Calculated properties

With r2SCAN+rVV10, we obtain for the reaction SiH3CH3(g) → SiH2CH3* + H* (dissociative adsorption) at the two atoms of one dimer (bare Si and bare Si) on clean silicon (001) 2×1 surface under an equibiaxial in-plane strain of −1.5% (A = 2.29 nm² per surface cell) a ΔE_ZPE of the intrinsic activation barrier (adsorbed state → TS) of -0.02 eV, a zero-point energy correction to the transition-state energy relative to the separated reactants of 0.01 eV, a ZPE contribution to the adsorption energy of the precursor state before reaction of 0.03 eV and a ZPE(product) − ZPE(separated reactants) of 0.04 eV.